compound, symmetry, case, functional, remark, result
HfSiO4, I41/amd, "Mn on Hf's site, charge +1, spin 2, about Cs symmetry, nucleus: Hf with 8 O at 2.06 to 2.38 Å, 3.9 Å from the atom with the most spin", r2SCAN on HSE06 geometries, the ground state is unsure, ∫(ρ↑ − ρ↓) dV over the atom's Voronoi cell -0.009 electrons
amorphous In-Ga-Zn-O (In:Ga:Zn = 2:3:1), -, hydroxyl's O at interstitial H (charge +1), r2SCAN with a full core hole, such values missed their lab check; a learned potential made the glass; some sites aren't minima in HSE06; some sites include a lasting rearrangement of the glass, "centre of gravity of the oxygen K-edge X-ray absorption from 528 to 548 eV, with 1 eV broadening and the energy scale set by the measured ZnO peak, largest of 34 site values 540.13 eV; 1σ spread of the O K-edge absorption centroid over 34 sites 0.35 eV; E_centroid (O K-edge XAS, 528–548 eV, 1 eV broadening, calibrated to expt. ZnO peak, avg. of the 4 sites bonded to 2 Ga) 539.55 eV; mean O K-edge absorption centroid energy of the 3 O atoms bonded to 2 In and 1 Zn (window 528–548 eV, broadening 1 eV, energy scale calibrated to the measured peak of ZnO) 539.54 eV; E_centroid (O K-edge XAS, 528–548 eV, 1 eV broadening, calibrated to expt. ZnO peak, avg. of the 6 sites bonded to 3 In) 539.13 eV; mean O K-edge absorption centroid energy of the 9 O atoms bonded to 1 In and 1 Ga (window 528–548 eV, broadening 1 eV, energy scale calibrated to the measured peak of ZnO) 539.48 eV"
2H-AlN, -, "zinc incorporated on the aluminum sublattice, charge +1, spin 1, about Cs symmetry, nucleus: Al with 4 N at 1.87 to 1.90 Å, 1.9 Å from the atom with the most spin, mean of 2 alike", DD-PBE0 on HSE06 geometries, the isotropic part lacks core polarization, isotropic hyperfine parameter a for ²⁷Al -12.5 MHz; ²⁷Al anisotropic hyperfine constant b (A∥ = a + 2b) 0.61 MHz
amorphous In-Ga-Zn-O (In:Ga:Zn = 1:1:4), -, "In atom (bonded to 6 O at 2.09 to 2.52 Å), non-defective cell, melt-quench realization 6", r2SCAN with semicore states, "such values missed their lab check, which had only other elements; a learned potential made the glass; the sign means little, as η is near 1", nuclear quadrupole interaction constant C_Q(¹¹⁵In) 264 MHz